First-principles data

Q: What does HSE give for a complex of the vacancy and the vacancy in Si (charge +1, spin 1/2, about C2h symmetry, nucleus: Si with 4 Si at 2.35 to 2.38 Å, 3.81 Å from the atom with the most spin, mean of 4 alike) (remark: the ground state is unsure; not the lowest state that a search found; the isotropic part lacks core polarization)?
A: The ²⁹Si A-tensor principal component of least magnitude is -13.6 MHz, the middle principal silicon-29 HFC value by magnitude is -14.3 MHz and the ²⁹Si principal hyperfine coupling constant of largest magnitude is -18.7 MHz.